First-principles data

| crystal | symmetry | method | formation energy from the elements [eV/atom] |
|---|---|---|---|
| LiCoN | Pmma, No. 51 | r²SCAN+rVV10 | -0.2 |
| CsPd2Pb2 | I4/mmm, No. 139 | r2SCAN meta-GGA | -0.3 |